First-principles data

r²SCAN gives BaSr2Cd4 (Immm, No. 71) a permittivity at 633 nm (ε1) of -9.1 and a permittivity at 633 nm (ε2) of 7.9.
r2SCAN+rVV10 predicts that HoInTe2 (R-3m, No. 166) has a permittivity at 633 nm (ε1) of 16 and a permittivity at 633 nm (ε2) of 2.4.
r²SCAN predicts that ordered Hf0.5Zr0.5Au3 (C2/m, No. 12) has a permittivity at 633 nm (ε1) of -2.6 and a permittivity at 633 nm (ε2) of 13.
r²SCAN predicts that Ti3Rh4Zn (P4/mmm, No. 123) has a permittivity at 633 nm (ε1) of 11 and a permittivity at 633 nm (ε2) of 18.
r²SCAN predicts that Mn2WAl (Fm-3m, No. 225) has a permittivity at 633 nm (ε1) of 8.2 and a permittivity at 633 nm (ε2) of 19.
r²SCAN predicts that Ti2Cu2Zn (Cmmm, No. 65) has a permittivity at 633 nm (ε1) of -6.4 and a permittivity at 633 nm (ε2) of 20.
r²SCAN gives CaY3Co (Pm-3m, No. 221) a permittivity at 633 nm (ε1) of -4.0 and a permittivity at 633 nm (ε2) of 17.
r²SCAN predicts that B11 ZrAg has a permittivity at 633 nm (ε1) of -4.5 and a permittivity at 633 nm (ε2) of 27.
r²SCAN predicts that Sr3Zn9In2 (Immm, No. 71) has a permittivity at 633 nm (ε1) of -12 and a permittivity at 633 nm (ε2) of 22.
r²SCAN predicts that Ca2Au7Ga (P-4m2, No. 115) has a permittivity at 633 nm (ε1) of -10 and a permittivity at 633 nm (ε2) of 11.
r²SCAN predicts that La2Pt8As (Amm2, No. 38) has a permittivity at 633 nm (ε1) of -4.7 and a permittivity at 633 nm (ε2) of 23.
r²SCAN predicts that Mg7In6 (R-3m) has a permittivity at 633 nm (ε1) of -32 and a permittivity at 633 nm (ε2) of 13.
r2SCAN+U+rVV10 predicts that K2AgCu2Cl6 (C2/m) has a permittivity at 633 nm (ε1) of 2.5 and a permittivity at 633 nm (ε2) of 0.75.
r²SCAN predicts that Ta3VFe2 (P4/mmm, No. 123) has a permittivity at 633 nm (ε1) of 2.4 and a permittivity at 633 nm (ε2) of 32.
r²SCAN gives HfRh6In5 (Cmmm) a permittivity at 633 nm (ε1) of 5.3 and a permittivity at 633 nm (ε2) of 18.
r²SCAN gives WPdPt4 (Pmmm, No. 47) a permittivity at 633 nm (ε1) of -9.0 and a permittivity at 633 nm (ε2) of 38.
r²SCAN predicts that LaNi4Pt (Cmmm, No. 65) has a permittivity at 633 nm (ε1) of -5.6 and a permittivity at 633 nm (ε2) of 25.
r²SCAN gives Hf4Cu2S (C2/m) a permittivity at 633 nm (ε1) of -0.79 and a permittivity at 633 nm (ε2) of 16.
r²SCAN predicts that Sr2Cu2Sn (C2/c, No. 15) has a permittivity at 633 nm (ε1) of -5.4 and a permittivity at 633 nm (ε2) of 16.
r2SCAN+U gives CrSnO4 (I-4m2) a permittivity at 633 nm (ε1) of 2.7 and a permittivity at 633 nm (ε2) of 1.1.
r²SCAN gives Pd7GeSb2 (I4/mmm, No. 139) a permittivity at 633 nm (ε1) of -6.8 and a permittivity at 633 nm (ε2) of 20.
r²SCAN gives La3Ga2Sn3 (Cmcm) a permittivity at 633 nm (ε1) of 4.2 and a permittivity at 633 nm (ε2) of 23.
r²SCAN predicts that Zr5Sb3As (P63/mcm, No. 193) has a permittivity at 633 nm (ε1) of -5.6 and a permittivity at 633 nm (ε2) of 17.
r²SCAN predicts that Sc4InS2 (Cmcm, No. 63) has a permittivity at 633 nm (ε1) of 0.55 and a permittivity at 633 nm (ε2) of 16.